DFT results

1. Ba₇Bi₃O₂ (I4/mmm), substitutional Sb impurity at the Bi site (9-fold site), 1 out of 6: r²SCAN unit-cell parameter a 5.372 Å, cell parameter along the c axis 29.44 Å, average distance from the impurity site to the 9 nearest atoms 3.700 Å, relative change in volume per atom -0.407 %